{"formula": "orthorhombic CdK₂SiO₄", "sg": "Pca2₁", "xc": "r2SCAN", "electronic contribution to the dielectric constant": 2.81, "frequency of the softest optical mode at the Brillouin-zone center [cm⁻¹]": 21, "max. Gamma-point phonon frequency (incl. LO/TO splitting) [cm⁻¹]": 962, "mean infrared-active phonon frequency [cm⁻¹]": 26}